Calculated properties

We ran DFT (r2SCAN) on AsSSc (Cmcm, No. 63) and found that its mean atomic volume is 20.2 Å^3/atom.
We ran DFT (r2SCAN) on Nb₄Si (P4/nbm, No. 125) and found that its total magnetic moment per atom is 0.00 μ_B/atom.
We ran r²SCAN+DMFT at 600 K with a fixed double counting, paramagnetic on CrMn2SiC (Cmcm) (double counting: fixed, bands: r2scan, kelvin: 600) and found that its DMFT spectral gap in the paramagnetic state is 0.0 eV, its largest persistent on-site moment along one axis in the paramagnetic DMFT solution is 0.43 μB and its maximum instantaneous local moment along a single axis (DMFT) is 1.96 μB.
We ran r²SCAN+U on CrVO4 (Cc) and found that its D_calc is 4.61 g/cm^3 and its energy relative to the most stable decomposition products is 41 meV atom⁻¹.
We ran r²SCAN+DMFT at 600 K with a fixed double counting on L12 Fe3Ga (Pm-3m) (double counting: fixed, bands: r2scan, kelvin: 600) and found that its magnetic-ion contribution to the states at the poorer edge of the DMFT gap (0 if there is no gap or a wide band sets it) is 0.00 % and its mean persistent Fe moment (DMFT) is 1.70 μB.
When Li2BeF4 (Fd-3m) is calculated with r²SCAN+rVV10, the B_0 is 90 GPa.
When orthorhombic BeSiN2 (Pna21) is calculated with DFT (r2SCAN), the total magnetic moment per atom is 0.00 μ_B/atom.
When O₅Sn₂V (P2₁/c, No. 14) is calculated with r²SCAN+U+rVV10, the D_calc is 6.23 g/cm^3 and the energy relative to the most stable decomposition products is 15 meV atom⁻¹.
When CMn₃Te (P-4m2, No. 115) is calculated with DFT (r2SCAN), the mean atomic volume is 15.5 Å^3/atom.
We ran r²SCAN+U on Li₇Mn₂₀O₄₀ (Cm, No. 8) and found that its D_calc is 4.26 g/cm^3 and its energy relative to the most stable decomposition products is 29 meV atom⁻¹.
When C₁₁F₆KNSi (Pm, No. 6) is calculated with r²SCAN+rVV10, the mean atomic volume is 11.3 Å^3/atom.
We ran hybrid DFT (HSE06) on Mg₃MoN₄ (P1, No. 1) and found that its computed E_g is 2.32 eV.
We ran DFT (r2SCAN) on S₅SiSr₂Zn (P2₁/c, No. 14) and found that its mean atomic volume is 23.5 Å^3/atom.
We ran PBE0 on lanthanum nickel manganite (La₂NiMnO₆) (P-1, No. 2) and found that its mean atomic volume is 12.2 Å^3/atom.
We ran r²SCAN+rVV10 on Nb₂O₇Si (P2/c, No. 13) and found that its total magnetic moment per atom is 0.00 μ_B/atom.
We ran r²SCAN+U on Ag₂HfO₅V (P-3, No. 147) and found that its total magnetic moment per atom is 0.00 μ_B/atom.
We ran GW (G0W0 from HSE06) on AgSbTeS (Pnma) (start: HSE06) and found that its computed E_g is 1.79 eV.
When rock-salt ScAs (Fm-3m) is calculated with a learned potential, quasi-harmonic to first order, on a structure that the potential relaxed and DFT didn't, the α_L (directional avg., 300 K, ML potential) is 9.1 ppm/°C, the mean linear thermal expansion coefficient from 300 to 1000 K predicted by a machine-learning potential is 9.7 ppm/°C, the MLIP-predicted mode-averaged Gruneisen parameter at T = 300 K is 1.37, the thermal pressure coefficient at 300 K from a machine-learning potential is 2.60 MPa/K, the linear thermal expansion coefficient along the a axis at 300 K from a machine-learning potential is 9.1 ppm/°C and the linear thermal expansion coefficient along the b axis at 300 K from a machine-learned potential is 9.1 ppm/°C.
We ran DFT (r2SCAN) on BiLaO₄ (C2/c, No. 15) and found that its computed E_g is 1.45 eV.
When norbergite (F₂Mg₃O₄Si) is calculated with DFT (r2SCAN), the rigidity modulus is 73 GPa and the Young's modulus (Y) is 183 GPa.
We ran DFT (r2SCAN) on Li₃Mn₂N₆YZr₂ (Cm, No. 8) and found that its rigidity modulus is 94 GPa and its Young's modulus (Y) is 230 GPa.
When Al₂MnNiRh (I4mm, No. 107) is calculated with DFT (r2SCAN), the ΔH_f is -0.67 eV atom⁻¹.
We ran DFT (r2SCAN) on ZrSi2N4 (Cc) and found that its total magnetic moment per atom is 0.00 μ_B/atom.
When Ca₂Ni₉O₁₃ (Cm, No. 8) is calculated with DFT (r2SCAN), the ΔH_f is -1.45 eV atom⁻¹.